First-principles data

trigonal Sn2As2Te5 (No. 164); rVV10 (remark: doubtful); lowest optical phonon at the zone centre (negative if imaginary) -38.92 cm⁻¹
monoclinic LuNbO4 (No. 12); DFT-PBEsol; lowest optical phonon at the zone centre (negative if imaginary) 42.28 cm⁻¹; mean electronic relative permittivity 4.395; long-wavelength refractive index (mean over directions) 2.096